DFT results

We ran ωB97M-V//ωB97X-D3(BJ) on the gas-phase protolysis Ta(OH)2Br3 + H2O → Ta(OH)3Br2 + HBr and found that its Eckart tunnelling correction κ for the highest-energy TS at 100 °C is 1, its Eckart tunnelling correction κ for the highest-energy TS at 200 °C is 1, its Eckart tunnelling correction κ for the highest-energy TS at 300 °C is 1 and its Eckart tunnelling correction κ for the highest-energy TS at 400 °C is 1.
When the gas-phase ligand exchange Cu(P(CH3)3)(acac) + SiH3N(CH3)2 → Cu(N(CH3)2)(P(CH3)3) + SiH3OC(CH3)(CHC(CH3)(O)) (acac: acetylacetonate) is calculated with ωB97M-V//ωB97X-D3(BJ), the Eckart tunnelling correction κ for the highest-energy TS at 100 °C is 1, the Eckart tunnelling correction κ for the highest-energy TS at 200 °C is 1, the Eckart tunnelling correction κ for the highest-energy TS at 300 °C is 1 and the Eckart tunnelling correction κ for the highest-energy TS at 400 °C is 1.
When the gas-phase ligand-exchange reaction TaH2I3 + AlH3 → TaH3I2 + AlH2I is calculated with ωB97M-V//ωB97X-D3(BJ), the Eckart tunnelling correction κ for the highest-energy TS at 100 °C is 1, the Eckart tunnelling correction κ for the highest-energy TS at 200 °C is 1, the Eckart tunnelling correction κ for the highest-energy TS at 300 °C is 1 and the Eckart tunnelling correction κ for the highest-energy TS at 400 °C is 1.
We ran ωB97M-V//ωB97X-D3(BJ) on the gas-phase ligand-exchange reaction In(CH3)3 + BBr3 → In(CH3)2Br + BBr2CH3 and found that its Eckart tunnelling correction κ for the highest-energy TS at 100 °C is 1.1, its Eckart tunnelling correction κ for the highest-energy TS at 200 °C is 1, its Eckart tunnelling correction κ for the highest-energy TS at 300 °C is 1 and its Eckart tunnelling correction κ for the highest-energy TS at 400 °C is 1.
We ran ωB97M-V//ωB97X-D3(BJ) on the gas-phase oxidative addition CuI + CH3CH2I → Cu(C2H5)I2 and found that its triplet-path quantum tunneling correction factor (Eckart method, highest TS, T = 100 °C) is 1.1, its triplet-path quantum tunneling correction factor (Eckart method, highest TS, T = 200 °C) is 1, its triplet-path quantum tunneling correction factor (Eckart method, highest TS, T = 300 °C) is 1 and its triplet-path quantum tunneling correction factor (Eckart method, highest TS, T = 400 °C) is 1.
We ran ωB97M-V//ωB97X-D3(BJ) on the gas-phase ligand exchange TaHI4 + SiH4 → TaH2I3 + SiH3I and found that its Eckart tunnelling correction κ for the highest-energy TS at 100 °C is 1, its Eckart tunnelling correction κ for the highest-energy TS at 200 °C is 1, its Eckart tunnelling correction κ for the highest-energy TS at 300 °C is 1 and its Eckart tunnelling correction κ for the highest-energy TS at 400 °C is 1.
We ran ωB97M-V//ωB97X-D3(BJ) on the protonolysis reaction GeCl2(OH)2(g) + H2O(g) → GeCl(OH)3(g) + HCl(g) and found that its Eckart tunnelling correction κ for the highest-energy TS at 100 °C is 1, its Eckart tunnelling correction κ for the highest-energy TS at 200 °C is 1, its Eckart tunnelling correction κ for the highest-energy TS at 300 °C is 1 and its Eckart tunnelling correction κ for the highest-energy TS at 400 °C is 1.
When the protonolysis reaction RuClF4(g) + HCl(g) → RuCl2F3(g) + HF(g) is calculated with ωB97M-V//ωB97X-D3(BJ), the Eckart tunnelling correction κ for the highest-energy TS at 100 °C is 1, the Eckart tunnelling correction κ for the highest-energy TS at 200 °C is 1, the Eckart tunnelling correction κ for the highest-energy TS at 300 °C is 1 and the Eckart tunnelling correction κ for the highest-energy TS at 400 °C is 1.
When the abstraction reaction Si(CH3)4 + CF3 → Si(CH2)(CH3)3 + CHF3 in the gas phase is calculated with ωB97M-V//ωB97X-D3(BJ), the Eckart tunnelling correction κ for the highest-energy TS at 100 °C is 8.4, the Eckart tunnelling correction κ for the highest-energy TS at 200 °C is 3.7, the Eckart tunnelling correction κ for the highest-energy TS at 300 °C is 2.4 and the Eckart tunnelling correction κ for the highest-energy TS at 400 °C is 1.9.
When the gas-phase ligand-exchange reaction RuOF4 + Zn(C2H5)2 → RuO(C2H5)F3 + Zn(C2H5)F is calculated with ωB97M-V//ωB97X-D3(BJ) (ωB97X-V for some structures), the Eckart tunnelling correction κ for the highest-energy TS at 100 °C is 1, the Eckart tunnelling correction κ for the highest-energy TS at 200 °C is 1, the Eckart tunnelling correction κ for the highest-energy TS at 300 °C is 1 and the Eckart tunnelling correction κ for the highest-energy TS at 400 °C is 1.
When the gas-phase protolysis MoO2(acac)2 + CH3OH → MoO2(CH3O)(acac) + Hacac (Hacac: acetylacetone (enol), acac: acetylacetonate) is calculated with ωB97M-V//ωB97X-D3(BJ), the Eckart tunnelling correction κ for the highest-energy TS at 100 °C is 1, the Eckart tunnelling correction κ for the highest-energy TS at 200 °C is 1, the Eckart tunnelling correction κ for the highest-energy TS at 300 °C is 1 and the Eckart tunnelling correction κ for the highest-energy TS at 400 °C is 1.
We ran ωB97M-V//ωB97X-D3(BJ) on the gas-phase protolysis Ir(hfac)(CO)2 + HI → IrI(CO)2 + Hhfac (Hhfac: hexafluoroacetylacetone (enol), hfac: hexafluoroacetylacetonate) and found that its Eckart tunnelling correction κ for the highest-energy TS at 100 °C is 1, its Eckart tunnelling correction κ for the highest-energy TS at 200 °C is 1, its Eckart tunnelling correction κ for the highest-energy TS at 300 °C is 1 and its Eckart tunnelling correction κ for the highest-energy TS at 400 °C is 1.
When the gas-phase ligand-exchange reaction HfF4 + BCl3 → HfClF3 + BCl2F is calculated with ωB97M-V//ωB97X-D3(BJ), the Eckart tunnelling correction κ for the highest-energy TS at 100 °C is 1, the Eckart tunnelling correction κ for the highest-energy TS at 200 °C is 1, the Eckart tunnelling correction κ for the highest-energy TS at 300 °C is 1 and the Eckart tunnelling correction κ for the highest-energy TS at 400 °C is 1.
When the protonolysis reaction GeCl(OH)3(g) + H2O(g) → Ge(OH)4(g) + HCl(g) is calculated with ωB97M-V//ωB97X-D3(BJ), the Eckart tunnelling correction κ for the highest-energy TS at 100 °C is 1, the Eckart tunnelling correction κ for the highest-energy TS at 200 °C is 1, the Eckart tunnelling correction κ for the highest-energy TS at 300 °C is 1 and the Eckart tunnelling correction κ for the highest-energy TS at 400 °C is 1.
When the gas-phase oxidative addition Rh(Me-amd)(CO)2 + H2S → RhH(Me-amd)(SH)(CO)2 (Me-amd: N,N'-dimethylacetamidinate) is calculated with ωB97M-V//ωB97X-D3(BJ), the Eckart tunnelling correction κ for the highest-energy TS at 100 °C is 1.3, the Eckart tunnelling correction κ for the highest-energy TS at 200 °C is 1.2, the Eckart tunnelling correction κ for the highest-energy TS at 300 °C is 1.1 and the Eckart tunnelling correction κ for the highest-energy TS at 400 °C is 1.1.
When the gas-phase protolysis MoHCp(CO)3 + N2H4 → Mo(NH2NH)Cp(CO)3 + H2 is calculated with ωB97M-V//ωB97X-D3(BJ), the Eckart tunnelling correction κ for the highest-energy TS at 100 °C is 1.6, the Eckart tunnelling correction κ for the highest-energy TS at 200 °C is 1.3, the Eckart tunnelling correction κ for the highest-energy TS at 300 °C is 1.2 and the Eckart tunnelling correction κ for the highest-energy TS at 400 °C is 1.1.
We ran ωB97M-V//ωB97X-D3(BJ) on the gas-phase reaction of (1,3-butadiene)(cyclopentadienyl)rhodium with HBr to form Rh(CH2CHCHCH2)Br and cyclopentadiene and found that its Eckart tunnelling correction κ for the highest-energy TS at 100 °C is 1, its Eckart tunnelling correction κ for the highest-energy TS at 200 °C is 1, its Eckart tunnelling correction κ for the highest-energy TS at 300 °C is 1 and its Eckart tunnelling correction κ for the highest-energy TS at 400 °C is 1.
When the gas-phase ligand-exchange reaction WBr5 + BCl3 → WBr4Cl + BBrCl2 is calculated with ωB97M-V//ωB97X-D3(BJ), the Eckart tunnelling correction κ for the highest-energy TS at 100 °C is 1, the Eckart tunnelling correction κ for the highest-energy TS at 200 °C is 1, the Eckart tunnelling correction κ for the highest-energy TS at 300 °C is 1 and the Eckart tunnelling correction κ for the highest-energy TS at 400 °C is 1.
We ran ωB97M-V//ωB97X-D3(BJ) on the gas-phase ligand-exchange reaction RuCl4 + SiH(CH3)3 → RuHCl3 + SiCl(CH3)3 and found that its Eckart tunnelling correction κ for the highest-energy TS at 100 °C is 1, its Eckart tunnelling correction κ for the highest-energy TS at 200 °C is 1, its Eckart tunnelling correction κ for the highest-energy TS at 300 °C is 1 and its Eckart tunnelling correction κ for the highest-energy TS at 400 °C is 1.
When the gas-phase abstraction RhH(PF3)4 + H → Rh(PF3)4 + H2 is calculated with ωB97M-V//ωB97X-D3(BJ), the Eckart tunnelling correction κ for the highest-energy TS at 100 °C is 1.1, the Eckart tunnelling correction κ for the highest-energy TS at 200 °C is 1.1, the Eckart tunnelling correction κ for the highest-energy TS at 300 °C is 1 and the Eckart tunnelling correction κ for the highest-energy TS at 400 °C is 1.
When the protonolysis reaction Hf(NH2)Cl3(g) + NH3(g) → Hf(NH2)2Cl2(g) + HCl(g) is calculated with ωB97M-V//ωB97X-D3(BJ), the Eckart tunnelling correction κ for the highest-energy TS at 100 °C is 1, the Eckart tunnelling correction κ for the highest-energy TS at 200 °C is 1, the Eckart tunnelling correction κ for the highest-energy TS at 300 °C is 1 and the Eckart tunnelling correction κ for the highest-energy TS at 400 °C is 1.
When the gas-phase protolysis Co(Me-amd)2 + N2H4 → Co(Me-amd)(NH2NH) + HMe-amd (HMe-amd: N,N'-dimethylacetamidine, Me-amd: N,N'-dimethylacetamidinate) is calculated with ωB97M-V//ωB97X-D3(BJ), the Eckart tunnelling correction κ for the highest-energy TS at 100 °C is 1, the Eckart tunnelling correction κ for the highest-energy TS at 200 °C is 1, the Eckart tunnelling correction κ for the highest-energy TS at 300 °C is 1 and the Eckart tunnelling correction κ for the highest-energy TS at 400 °C is 1.
We ran ωB97M-V//ωB97X-D3(BJ) on the ligand-exchange reaction (cod)Ru(CH2CHCH2)2 + Al(CH3)3 → (cod)Ru(CH2CHCH2)(CH3) + Al(CH2CHCH2)(CH3)2 in the gas phase (cod: 1,5-cyclooctadiene) and found that its Eckart tunnelling correction κ for the highest-energy TS at 100 °C is 1, its Eckart tunnelling correction κ for the highest-energy TS at 200 °C is 1, its Eckart tunnelling correction κ for the highest-energy TS at 300 °C is 1 and its Eckart tunnelling correction κ for the highest-energy TS at 400 °C is 1.
We ran ωB97M-V//ωB97X-D3(BJ) on the gas-phase insertion reaction of SiF2 with CoCl2 giving Co(SiClF2)Cl and found that its Eckart tunnelling correction κ for the highest-energy TS at 100 °C is 1, its Eckart tunnelling correction κ for the highest-energy TS at 200 °C is 1, its Eckart tunnelling correction κ for the highest-energy TS at 300 °C is 1 and its Eckart tunnelling correction κ for the highest-energy TS at 400 °C is 1.
When the gas-phase ligand exchange TaH3Cp2 + AlCl3 → TaH2Cp2Cl + AlHCl2 is calculated with ωB97M-V//ωB97X-D3(BJ), the Eckart tunnelling correction κ for the highest-energy TS at 100 °C is 1, the Eckart tunnelling correction κ for the highest-energy TS at 200 °C is 1, the Eckart tunnelling correction κ for the highest-energy TS at 300 °C is 1 and the Eckart tunnelling correction κ for the highest-energy TS at 400 °C is 1.